Computed values

SrZn2O3 in P212121
functional: r²SCAN
net magnetization: 0.00 Bohr magnetons per atom

Ta2CrB6 in P6/mmm
functional: r²SCAN
net magnetization: 0.27 Bohr magnetons per atom

Mg2Co3Si in R-3m
functional: r²SCAN
remark: the magnetic order is undecided
net magnetization: 0.00 Bohr magnetons per atom

MgPd5Te in P4/mmm
functional: r²SCAN
net magnetization: 0.00 Bohr magnetons per atom

NiPdGe2 in P21/m
functional: r²SCAN
net magnetization: 0.00 Bohr magnetons per atom

Zr5Ge2Bi2 in Cmce
functional: r2SCAN+rVV10
net magnetization: 0.00 Bohr magnetons per atom

SrCuZnF7 in P21/c
functional: r2SCAN+U
net magnetization: 0.00 Bohr magnetons per atom

Ba2UN3 in Cmme
functional: r²SCAN
net magnetization: 0.00 Bohr magnetons per atom

ilmenite-type magnesium metastannate in R-3
functional: r²SCAN
net magnetization: 0.00 Bohr magnetons per atom

MgHgZn2Se4 in I-42m
functional: r²SCAN
net magnetization: 0.00 Bohr magnetons per atom

Pa3Ge in Pm-3m
functional: r²SCAN
net magnetization: 0.00 Bohr magnetons per atom

GdNiSi3 in Cmmm
functional: r2SCAN+rVV10
net magnetization: 0.00 Bohr magnetons per atom

Cu3Co3Te2O12 in R-3
functional: r2SCAN+U
net magnetization: 0.00 Bohr magnetons per atom

Co3Ni8 in C2/m
functional: r²SCAN
net magnetization: 1.03 Bohr magnetons per atom

antimony trifluoride in Ama2
functional: r2SCAN+D4
net magnetization: 0.00 Bohr magnetons per atom

K2Ga3 in I4/mmm
functional: r²SCAN
net magnetization: 0.00 Bohr magnetons per atom